[HSE06 on r2SCAN geometries] amorphous In-Ga mixed oxide with a molar In-to-Ga ratio of 1:5, Ga atom (bonded to 4 O; to 5 O without the defect; 2.47 Å from the defect) at an O vacancy holding one H (charge +1; as H on metal; the missing O was bonded to 4 Ga; nearest metals Ga at 1.9 Å, Ga at 2.1 Å, Ga at 2.5 Å, Ga at 2.7 Å and Ga at 3.0 Å) (remark: such values missed their lab check; a learned potential made the glass; the structure isn't a minimum in HSE06; includes a lasting rearrangement of the glass): ⁷¹Ga QCC (C_Q) = 11.9 MHz
[r2SCAN] amorphous multicomponent oxide with In, Ga and Zn cations in a mole ratio of 2:3:1, Ga atom (bonded to 5 O; 3.68 Å from the defect) at an O vacancy holding one H (charge +1; as H on metal; the missing O was bonded to 1 In, 2 Ga and 1 Zn; nearest metals Ga at 2.0 Å, Zn at 2.1 Å, In at 2.3 Å, Ga at 2.4 Å and Ga at 3.4 Å) (remark: such values missed their lab check; a learned potential made the glass; includes a lasting rearrangement of the glass): ⁷¹Ga QCC (C_Q) = 12.2 MHz, quadrupolar asymmetry parameter η_Q = 0.86